When rhombohedral La2SbTe in R-3m, No. 166 is calculated with r2SCAN+rVV10, the volume-normalised absorption cross-section of a small spherical particle in water over 400–700 nm is 10 μm²/μm³ and the volume-normalised absorption cross-section of a small spherical particle in water over 700–1350 nm is 15 μm²/μm³.
We ran r2SCAN+rVV10 on monoclinic K3Ce2ZrSe6 in C2/m, No. 12 and found that its distance to the convex hull is 36 meV per atom, its atomisation energy per atom is 4.65 eV atom⁻¹ and its calculated density is 4.54 g/cm3.
When trigonal Mn4Ga2CN in P-3m1, No. 164 is calculated with r2SCAN, the Bader volume averaged over Mn sites is 10.1 Å³, the Bader volume averaged over Ga sites is 17.0 Å³, the Bader volume averaged over C sites is 9.8 Å³ and the Bader volume averaged over N sites is 10.1 Å³.
When monoclinic Ge2SiAs3 in C2/m, No. 12 is calculated with r2SCAN+rVV10, the distance to the convex hull is 2 meV per atom, the atomisation energy per atom is 3.76 eV atom⁻¹ and the calculated density is 4.71 g/cm3.